Calculated properties

According to HSE06@PBE, Ge2Sn3SiN8 [C2] has a calculated E<sub>gap</sub> of 2.08 eV.

At the HSE06+D3(BJ) level, AlIn2N3 [Cmc21] shows a calculated E<sub>gap</sub> of 2.08 eV.